First-principles data

Q: What does LDA give for a (11-20)-oriented ordered Sc₀.₅Ga₀.₅N surface in P3m1 (5.0 Å film)?
A: The conduction band minimum below the vacuum level is 3.2 eV.

Q: What does PBE give for a (110)-oriented rock-salt LuN surface (10.1 Å film)?
A: The conduction band minimum below the vacuum level is 2.4 eV.

Q: What does PBEsol+D3 give for the Si_P (q = 0) defect (site 3 of 3) in a sheet of SiP (36-atom cell) (remark: doubtful)?
A: The conduction band minimum below the vacuum level is 5.1 eV.

Q: What does SCAN give for a (010)-oriented Al₆P₂As₃Sb surface in Cm (12.1 Å film)?
A: The conduction band minimum below the vacuum level is 3.8 eV.

Q: What does LDA give for a two-dimensional crystal of In₂SbI in P6₃mc (3 layers) (remark: doubtful)?
A: The conduction band minimum below the vacuum level is 4.2 eV.

Q: What does HSE06@PBE give for the (110) surface of chalcopyrite AgGaSe2 in I-42d (4.3 Å film)?
A: The conduction band minimum below the vacuum level is 3.6 eV.

Task: estimate the LDA result for a sheet of GeCr2SiSe6 in R3 (2 layers).
Answer: conduction band minimum below the vacuum level 5.1 eV

Task: estimate the LDA result for the (010) surface of Ga2GeSiO7 in Cm (4.1 Å film).
Answer: conduction band minimum below the vacuum level 6.0 eV